Computed values

DFT-PBEsol predicts that orthorhombic AsPO4 (Cmcm, #63) has a mean electron mass of 1.08 m_e. hybrid DFT (HSE06) gives InFeF6 (P-1) a theoretical band gap of 5.1 eV. WC gives cubic MgCs2GeCl6 (Fm-3m, #225) a mean electron mass of 0.40 m_e. TM predicts that Be3CdSeTe3 (R3m) has a volume of 23 Å³/atom. DFT-PBEsol gives BeTe (P42/mnm) (+2% uniaxial strain along [110]) a volume of 23 Å³/atom. DFT-PBEsol predicts that tetragonal Al2SiS (I-42d, #122) (under uniaxial strain of +2% in the [100] direction) (remark: without LO-TO splitting) has a top optical phonon of 462 cm-1. hybrid DFT (HSE06) gives tetragonal HgCuAgGeSe4 (I-4, #82) a theoretical band gap of 0.4 eV. DFT-PBEsol gives cubic SnAu4Ag (F-43m, #216) (remark: without LO-TO splitting) a top optical phonon of 227 cm-1. DFT (r2SCAN) predicts that monoclinic Cd2Sn2Se3Te (Pm, #6) has an energy of formation of -0.4 eV/atom. PBE0 gives tetragonal Ca2RbCsSb2 (P4mm, #99) a theoretical smallest direct gap of 2.932 eV. vdW-DF-cx gives trigonal Na2K3RbAs2 (P3m1, #156) (under uniaxial strain of -2% in the [11-20] direction) a volume of 33 Å³/atom. HISS predicts that trigonal Sn2Pb3MgSe6 (P3m1, #156) has a theoretical band gap of 0.4 eV. DFT (r2SCAN) predicts that Ti3MoAl2 (P4/mmm) has a density of states within about 0.2 eV of the Fermi level of 0.600 states/eV per atom, a Drude plasma energy (mean over directions) of 2.577 eV, a Drude plasma energy (in the basal plane) of 2.854 eV, a Drude plasma energy (along c) of 1.904 eV, a resistivity times mean free path, ρλ (mean over directions) of 21.17 10⁻¹⁶ Ω m² and a resistivity times mean free path, ρλ (in the basal plane) of 17.72 10⁻¹⁶ Ω m². HSE06+BSE gives monoclinic MoInO4F (C2/m, #12) a binding energy of the lowest direct exciton of 2.173 eV, an energy of the lowest bright exciton of 3.838 eV and a refractive index at 589 nm with excitons of 1.823. rSCAN predicts that LiGaTe2 (P-4m2) (remark: doubtful) has a mean electron mass of 0.15 m_e. DFT (LDA) predicts that tetragonal Cu2NbTi3 (P4/mmm, #123) (in the unit cell of Ti3NbPd2) has a theoretical band gap of 0.0 eV.